Calculated properties

In–O bond cleavage in In(OH)2(H2O)-OIn(OH)2(H2O) (a cluster model of In2O3) by H2SO4 in aqueous solution, 3 more waters included explicitly, 1 mol dm⁻³ etchant with its components already associated, metal first takes up the new ligand
functional: ωB97M-V/SMD//B3LYP-D4
remark: this method missed its lab check; includes the metal's uptake of water; the metal may hold too few waters; forms with a further bridge, which can be much lower, were left out
electronic energy of the intermediate relative to the separated reactants (with the bond whole and a new group other than water on the metal): -241.0 kJ/mol
electronic energy of the second transition state relative to the separated reactants (In-O breaks): -189.7 kJ/mol

Si–H bond cleavage by aqueous H3PO4 in Si(OSiH3)3-H (a cluster model of the native oxide on Si), plus 3 explicit H2O, etchant conc. 1 M, proceeding associatively
functional: ωB97M-V/SMD//B3LYP-D4
remark: this method missed its lab check
electronic energy of the intermediate relative to the separated reactants (adduct): -12.4 kJ/mol